r2SCAN + spin-orbit coupling run on monoclinic SrAg2GeSe2S2 in C2, #5 finished: r2SCAN+SOC band gap = 0.61 eV